{"compound": "reaction AlCl3* → AlCl2* + Cl* on Al-terminated γ-TiAl(110) precovered with 17.5 Al per nm²", "system": "lateral cell area: 1.37 nm²", "method": "rev-vdW-DF2", "breaking Al-Cl bond distance at the TS [Å]": 3.02, "magnitude of the TS imaginary frequency with the slab atoms held fixed [cm^-1]": 32, "total net Bader charge of the adsorbed species in the TS geometry [e]": -1.22, "zero-point vibrational energy correction to the forward reaction barrier [eV]": -0.02}
{"compound": "Al(C₂H₅)Cl* → Al(C₂H₅)* + Cl* on the Al-terminated D0₂₃ ZrAl₃(110) surface", "method": "rev-vdW-DF2", "breaking Al-Cl bond distance at the TS [Å]": 3.21, "magnitude of the TS imaginary frequency with the slab atoms held fixed [cm^-1]": 52, "total net Bader charge of the adsorbed species in the TS geometry [e]": -0.81, "zero-point vibrational energy correction to the forward reaction barrier [eV]": -0.01}
{"compound": "surface reaction Al(C₂H₅)₂Cl* → Al(C₂H₅)₂* + Cl* over θ-CuAl₂(101) (Al/Cu termination)", "method": "rev-vdW-DF2", "breaking Al-Cl bond distance at the TS [Å]": 3.22, "magnitude of the TS imaginary frequency with the slab atoms held fixed [cm^-1]": 54, "total net Bader charge of the adsorbed species in the TS geometry [e]": -0.30, "zero-point vibrational energy correction to the forward reaction barrier [eV]": -0.01}
{"compound": "surface reaction AlH₂Cl_ads → AlH₂_ads + Cl_ads on RuAl(110), Al/Ru termination", "method": "rev-vdW-DF2", "breaking Al-Cl bond distance at the TS [Å]": 2.63, "magnitude of the TS imaginary frequency with the slab atoms held fixed [cm^-1]": 53, "total net Bader charge of the adsorbed species in the TS geometry [e]": 0.17, "zero-point vibrational energy correction to the forward reaction barrier [eV]": 0.00}